We ran LDA on HgMnCl₂ in C2/m, #12 ((010) biaxial strain, ε = +2.4%) and found that its largest local spin magnetic moment μ_spin is 4.230 Bohr magnetons. When LiYTeSe in R3m is calculated with PBEsol, the formation enthalpy is -1.5 eV atom⁻¹. When HfZrBi in I4/mmm is calculated with r2SCAN+SOC, the DOS near E_F (about ±0.2 eV) is 0.698 states/eV per atom. When CuAl2 in P2/m is calculated with MS2, the DOS near E_F (about ±0.2 eV) is 0.279 states/eV per atom. When Zn₂KBO₃Cl₂ in R32, #155 ((0001) biaxial strain, ε = -0.75%) is calculated with r2SCAN (remark: without LO-TO splitting), the ω_max(Γ) is 1281 1/cm. When Ru₂Sc₃Mg in P4/mmm, #123 is calculated with r2SCAN, the cell volume per atom is 19 Å^3/atom. When ScBaTe₂F in P4/mmm, #123 is calculated with HSE06, the calculated energy gap is 0.9 eV. When Li2Nb2Se3S in P3m1 is calculated with PBEsol (remark: without LO-TO splitting), the ω_max(Γ) is 418 1/cm. When Zn₂Cd₄Se₅Te in P3m1, #156 (at a pressure of 0.5 GPa) is calculated with r2SCAN0, the calculated direct band gap is 1.686 eV. When SnRh₂Ba in R3̄m, #166 is calculated with SG4, the cell volume per atom is 24 Å^3/atom. We ran PBEsol on TiPt2 in Cmcm and found that its DOS near E_F (about ±0.2 eV) is 0.865 states/eV per atom, its arithmetic mean of the Voigt and Reuss shear moduli is 52.11 GPa, its aggregate Young's modulus Y (VRH) is 145.3 GPa, its (ρλ)_avg over directions is 10.79 10⁻¹⁶ Ω m², its ν (Hill average) is 0.394 and its aggregate compressional wave velocity V_P is 4.316 km s⁻¹. We ran HSE06 on Zn₂TiSi in P4/mmm, #123 ((001) biaxial strain, ε = +1%) and found that its lowest Γ-point phonon frequency excluding acoustic modes (imaginary reported as negative) is 153.6 1/cm. We ran PBEsol on BeZnPbTe3 in Cc and found that its lowest Γ-point phonon frequency excluding acoustic modes (imaginary reported as negative) is 26.49 1/cm, its one-third of the trace of the high-frequency dielectric tensor is 11.10 and its zero-frequency electronic refractive index (directional average) is 3.332. When Sc2RuAg2 in I4/mmm is calculated with PBEsol, the formation enthalpy is -0.4 eV atom⁻¹. When Al₄Ti₂Hf in I4/mmm, #139 is calculated with optB88-vdW, the cell volume per atom is 17 Å^3/atom. We ran r2SCAN on BaWS4 in I41/amd and found that its formation enthalpy is -1.3 eV atom⁻¹. When Sr2PtCu3 in R-3m is calculated with MACE-MPA-0 (machine-learned potential), the bulk elastic modulus is 64 GPa. When ordered BePbP₁.₅Sb₀.₅ in C2, #5 (using the Be₂Sn₂P₃Sb cell parameters) is calculated with PBEsol, the lowest Γ-point phonon frequency excluding acoustic modes (imaginary reported as negative) is 54.29 1/cm. When ordered PbHf₀.₅Zr₀.₅O₃ in P1, #1 is calculated with PBEsol (remark: doubtful: the cells may differ in a second way, such as a distortion that only some of them made, so their differences needn't come from the stated change), the one-third of the trace of the high-frequency dielectric tensor is 6.102. When ordered In₀.₂₅Al₀.₇₅As₀.₂₅Sb₀.₇₅ in Cm, #8 is calculated with M06, the calculated energy gap is 1.4 eV. When MnPSe4 in P-1 is calculated with r2SCAN+SOC, the magnetic moment per atom is 0.4 μ_B/atom. We ran LDA on ordered Cd₀.₅Hg₀.₅S₀.₂₅Se₀.₂₅Te₀.₅ in Cmm2, #35 and found that its Debye temperature from elastic wave velocities is 155.5 K. We ran HSE06 on BiSr₃Br₃ in Pm3̄m, #221 and found that its cell volume per atom is 39 Å^3/atom. We ran r2SCAN on Zr3PdCu2Al3 in P-62m and found that its electrical resistivity at 300 K is 43 μΩ·cm. When TaZn₂N₃ in Cmc2₁, #36 is calculated with PBEsol (remark: without LO-TO splitting), the ω_max(Γ) is 829 1/cm. We ran MACE-MPA-0 (machine-learned potential) on TlAlS2 in I-4m2 and found that its cell volume per atom is 23 Å^3/atom. When ordered Ba₁.₅Sr₀.₅H₃Br in Cm, #8 is calculated with PBEsol, the bulk elastic modulus is 34 GPa. We ran OFR2 on GaInZrSc in P4mm, #99 and found that its cell volume per atom is 20 Å^3/atom. When ordered In₀.₂Ga₀.₈P₀.₂Sb₀.₈ in I4̄, #82 is calculated with r2SCAN, the hole effective mass (harmonic mean over directions) is 0.082 m_0. We ran PET-OMat-S (machine-learned potential) on SnCdCu₂SeSTe₂ in Cm, #8 and found that its arithmetic mean of the Voigt and Reuss shear moduli is 19.16 GPa, its aggregate Young's modulus Y (VRH) is 50.90 GPa, its highest Γ-point phonon frequency of the simulation cell is 271.7 1/cm, its enthalpy of mixing ΔH_mix from the Fmm2 end members Cu₂CdSnSe₂Te₂ and Cu₂CdSnS₂Te₂ is -1.585 meV/atom, its ν (Hill average) is 0.328 and its aggregate compressional wave velocity V_P is 3.675 km s⁻¹. When wurtzite MgTe in P63mc (-1.5% biaxial strain in the (0001) plane) is calculated with r2SCAN, the strain energy per atom is 3.253 meV/atom and the average in-plane stress (tensile positive) is -1.043 GPa. When 2H-AlAuO₂ in P6₃/mmc, #194 is calculated with HSE12s, the calculated energy gap is 1.9 eV.